Calculated properties

When gaseous AlMeEt (name: ethyl(methyl)aluminium) is calculated with CCSD(T)//ωB97X-D3(BJ), the adiabatic ionization energy is 6.12 eV.
When the added Al atom (originally bonded to 5 F) carrying 3 hfac (the surface has 3 F fewer) on α-AlF3(01-12) plus one AlF3 unit (1.92 nm² cell) is calculated with r2SCAN+rVV10 (remark: a state may be metastable), the net Bader charge on the Al atom is 2.64 e, the total ligand charge from Bader analysis is -2.62 e, the outward displacement of the Al atom is 0.75 angstrom, the d_min(Al–surface) is 1.79 angstrom and the residual coordination number of the Al atom to the surface is 2.
We ran r2SCAN meta-GGA on the point defect S_{i} in TiN (space group Fm-3m, no. 225) (most stable site, S takes a site of N and pushes that atom out, S next to 6 Ti and 6 N, host N displaced off the lattice sites) and found that its partial charge on sulfur from Bader analysis is -1.32 e and its sulfur atomic volume V from Bader partitioning is 16.3 Å³.
When the reaction SiCl2OH* → SiCl2* + OH* on Mo/Si-terminated tetragonal MoSi2(110) is calculated with optB88-vdW//rev-vdW-DF2 (remark: the same calculation in rev-vdW-DF2 missed its lab check), the activation energy (Ea) relative to the adsorbed reactant state is 0.64 eV.
We ran PBEsol on r2SCAN+rVV10 geometries on a free-standing (11-20) film of 14 cation layers cut from wurtzite (P63mc) ZnO (bare) (remark: not checked against measurements) and found that its E_surf (mean of both faces) is 1.05 J/m², its E − E_bulk(wurtzite, P63mc) is 135.7 meV per cation and its abs(E_vac(top face) − E_vac(bottom face)) is 0.01 eV.
When the CH2I + F⁺ + 2e⁻ channel in the electron ionization of gas-phase CH2FI is calculated with B2GP-PLYP-D3(BJ)//ωB97X-D3(BJ) (remark: this method's mean absolute error is over its lab check's limit), the thermochemical reaction threshold ΔE(0 K) is 21.89 eV.
We ran RPBE//r2SCAN+rVV10 on the reaction O-GaEt2* + H2O → O-GaEt(OH)* + C2H6 (co-reactant's ligand exchange; following O-H* + GaEt3 → O-GaEt2* + C2H6; the grafted Ga is bonded to one O and one OH of the surface) on hydroxylated β-Ga2O3(010), with 5.8 terminal OH and 5.8 bridging OH per nm² (1.37 nm² cell) (remark: not checked against measurements) and found that its adsorption energy prior to reaction, negative for binding is -0.15 eV, its overall reaction energy, from separated reactants to separated products is -1.46 eV, its energy change from the separated reactants to the separated products, at the energetically preferred site found is -1.89 eV, its reaction energy excluding product desorption (separated reactants to adsorbed products) is -1.30 eV and its ΔE_des of the gaseous product is -0.16 eV.
When hydrogen transfer from adsorbed CHNH to the Si-terminated TiSi(210) surface (b < c < a setting) to form adsorbed HCN is calculated with rev-vdW-DF2, the N-H separation at the saddle point for the dissociating bond is 1.46 angstrom, the abs(ν_imag) at the TS, rigid slab is 1307 cm⁻¹, the q_ads(TS), net Bader charge is -1.88 e and the ZPE correction to the forward barrier is -0.22 eV.
When the reaction SiH3Cl(g) → SiH3* + Cl* (dissociative adsorption) at the two atoms of the upper terrace's last dimer (bare Si and bare Si) on Si(001)-(2×1):H surface with SB steps of the rebonded type, bare only at the reaction site (4.73 nm² cell) is calculated with r2SCAN+rVV10 (remark: this method missed its lab check on barriers), the Ea from the adsorbed state is 0.14 eV, the energy of the transition state above the separated reactants is -0.13 eV, the reverse activation barrier Ea(rev) is 2.19 eV and the Ea,overall (largest energy increase from any state to a later one) is 0.14 eV.
We ran r2SCAN with HSE06 band edges on the point defect Sn_{C} in diamond (C) (with the pure elements as reservoirs) (remark: not converged with the cell's size; not checked against measurements) and found that its formation energy (EF = Eg/2) is 14.20 eV and its most stable charge state with the Fermi level at midgap is 0.00 e.
We ran rev-vdW-DF2 on r2SCAN+rVV10 geometries on the reaction Al-O + H2O → Al-OH + H-O of one molecule with one Al-O bond in a-Zr2Al2O7 (at one 1.81 Å bond picked for a low transition state, with the attacked Al bonded to 5 O, and the leaving O to 1 Al and 2 Zr at angles of 101° and 125° to the bond) (remark: the same calculation in r2SCAN+rVV10 missed its lab check on reaction energies; a learned potential made the glass; other bonds change too; the search is unsure in glasses with a metal; the attacked bond doesn't fully break) and found that its reaction energy ΔE referenced to the isolated molecule and the bare glass, negative if favorable is 0.08 eV.
When Li-Zr co-doped wurtzite GaN with 4.17% Li and 8.33% Zr on the cation sites (stress-free, one quasi-random Ga42Zr4Li2N48 cell) is calculated with r2SCAN meta-GGA (remark: not checked against measurements), the a-axis length is 3.223 angstrom and the lattice parameter c is 5.208 angstrom.
We ran PBEsol on r2SCAN+rVV10 geometries on a free-standing (101) film of 8 cation layers cut from polar orthorhombic (Pca21) Hf0.5Zr0.5O2 (polar axis c, Hf and Zr in alternate planes, at +1.5% biaxial strain, bare) (remark: not checked against measurements; includes the effect of the field from its faces' net charge; it may have no barrier to the lower form; only metastable) and found that its slab excess energy over the equally strained bulk, divided by the combined area of both faces is 1.727 J/m² and its energy with respect to strain-free monoclinic bulk (P21/c) is 585.0 meV per cation.
We ran r2SCAN+rVV10 on the reaction SiH3CH3(g) → SiH2CH3* + H* (dissociative adsorption) at two neighbouring top atoms (bare C and bare C) on otherwise H-terminated 4H-SiC(000-1) (0.98 nm² cell) (remark: its electronic state is in doubt) and found that its Bader atomic charge Q(Si) of the reacting atom in the transition-state structure is 2.67 e and its Bader atomic charge Q(H) of the reacting atom in the transition-state structure is -0.53 e.
When the aqueous conversion of [B(HO2)2(OH)2]⁻ (tetrahedral, singlet, ligand bound by 2 O, protonated at O ×2) to [B(HO2)(O2)(OH)]⁻ (tetrahedral, singlet, ligand bound by 3 O, protonated at O) (balanced by liquid water; ligand, in any protonation state: peroxide) is calculated with LC-ωPBE-D3(BJ)/SMD//B3LYP-D4 with no outer waters (remark: not checked against measurements), the ΔG⦵ at 25 °C is 21.9 kJ/mol.
We ran DD-r2SCAN on the O_{N}–C_{Si} complex in beta-Si3N4 (in its lowest form at each charge) (remark: not checked against measurements) and found that its V_rel (q = -1, EF = VBM) is -3.6 Å³, its relaxation volume ΔV_rel of the -1 charge state, Fermi energy at the conduction band edge is -5.8 Å³, its change in formation energy per unit tensile biaxial strain in the (001) plane for charge state -1 with the Fermi level at the valence band maximum is 141 meV/%, its strain derivative of the defect formation energy for uniaxial stress along [100] (tensile strain positive), charge state -1, EF at the VBM, minimum over defect orientations is 38 meV/% and its maximum strain derivative of the defect formation energy over orientations, uniaxial tension along [100], charge state -1, Fermi level at the VBM is 44 meV/%.